{"compound": "Al3BC3", "space_group": "P63/mmc", "method": "HSE06, without spin-orbit coupling", "calculated absorber energy bandgap (E_g) in the photodiode [eV]": 2.62}
{"compound": "NaErP2S6", "space_group": "P-1", "method": "HSE06, without spin-orbit coupling", "remark": "4f levels left out", "calculated absorber energy bandgap (E_g) in the photodiode [eV]": 3.57}
{"compound": "Ca7SiN6", "space_group": "Pbcn", "method": "HSE06, without spin-orbit coupling", "calculated absorber energy bandgap (E_g) in the photodiode [eV]": 2.88}
{"compound": "KCuHfS3", "space_group": "Cmcm", "method": "HSE06, with r2SCAN's spin-orbit correction", "calculated absorber energy bandgap (E_g) in the photodiode [eV]": 1.62}
{"compound": "NaSbP2Se6", "space_group": "P21", "method": "HSE06, with r2SCAN's spin-orbit correction", "calculated absorber energy bandgap (E_g) in the photodiode [eV]": 2.21}
{"compound": "Bi3SbS6", "space_group": "P21/m", "method": "HSE06, with r2SCAN's spin-orbit correction", "calculated absorber energy bandgap (E_g) in the photodiode [eV]": 1.22}
{"compound": "Th2O(PO4)2", "space_group": "Cmce", "method": "HSE06, with r2SCAN's spin-orbit correction", "calculated absorber energy bandgap (E_g) in the photodiode [eV]": 6.85}
{"compound": "Cs2GeI2Cl4", "space_group": "I4/mmm", "method": "HSE06, with r2SCAN's spin-orbit correction", "calculated absorber energy bandgap (E_g) in the photodiode [eV]": 1.57}
{"compound": "strontium orthostannate", "space_group": "P42/ncm", "method": "HSE06, with r2SCAN's spin-orbit correction", "calculated absorber energy bandgap (E_g) in the photodiode [eV]": 4.57}
{"compound": "Ca5Au2N4", "space_group": "P4/ncc", "method": "HSE06, with r2SCAN's spin-orbit correction", "calculated absorber energy bandgap (E_g) in the photodiode [eV]": 1.07}
{"compound": "magnesium hafnate", "space_group": "R3c", "method": "HSE06, with r2SCAN's spin-orbit correction", "calculated absorber energy bandgap (E_g) in the photodiode [eV]": 6.85}
{"compound": "KAg3TeSe", "space_group": "P-1", "system": "wavelength: 780, thickness: 2000, diameter: 20, bias: 3, gap: HSE06, bands: semilocal, electron mobility: 600", "method": "HSE06, with r2SCAN's spin-orbit correction", "remark": "with an input set by hand", "calculated absorber energy bandgap (E_g) in the photodiode [eV]": 0.75}
{"compound": "CuHg2AlS4", "space_group": "I-4", "method": "HSE06, with r2SCAN's spin-orbit correction", "calculated absorber energy bandgap (E_g) in the photodiode [eV]": 1.35}
{"compound": "scheelite-type silver pertechnetate", "method": "HSE06, with r2SCAN's spin-orbit correction", "calculated absorber energy bandgap (E_g) in the photodiode [eV]": 3.40}
{"compound": "rubidium lead iodide", "space_group": "Pnma", "method": "HSE06, with r2SCAN's spin-orbit correction", "calculated absorber energy bandgap (E_g) in the photodiode [eV]": 2.42}
{"compound": "K4Au6S5", "space_group": "P-62c", "method": "HSE06, with r2SCAN's spin-orbit correction", "calculated absorber energy bandgap (E_g) in the photodiode [eV]": 2.18}